LiMn$_{4}$O$_{8}$ (P2/m)
functional: r2SCAN+U
net moment: 1.00 μB per atom

CsLuO$_{2}$ (P6$_{3}$/mmc)
functional: r2SCAN+rVV10
net moment: 0.00 μB per atom

K2NaIrO6 (Fm-3m)
functional: r²SCAN
net moment: 0.00 μB per atom

MnPPt (Pnma)
functional: r²SCAN
net moment: 1.33 μB per atom

CoAlSe2 (I-42d)
functional: r²SCAN
net moment: 0.00 μB per atom

B$_{4}$Co$_{4}$Pr (P4$_{2}$/n)
functional: PBE
remark: 4f moments left out
net moment: 0.00 μB per atom

BaPdS$_{3}$ (P6$_{3}$/mmc)
functional: optB86b-vdW
net moment: 0.00 μB per atom

CaHfO$_{6}$Y$_{2}$ (Cmm2)
functional: HSE06
net moment: 0.00 μB per atom

CsF$_{4}$V (P4/mbm)
functional: r2SCAN+U
remark: the magnetic order is undecided
net moment: 0.33 μB per atom

Li$_{3}$N$_{4}$NbSr$_{2}$ (C2/c)
functional: r²SCAN
net moment: 0.00 μB per atom

Cs2MnBrCl4 (P4/mmm)
functional: r2SCAN+U+rVV10
net moment: 0.00 μB per atom

B$_{14}$Be$_{3}$ (R3m)
functional: r²SCAN
net moment: 0.00 μB per atom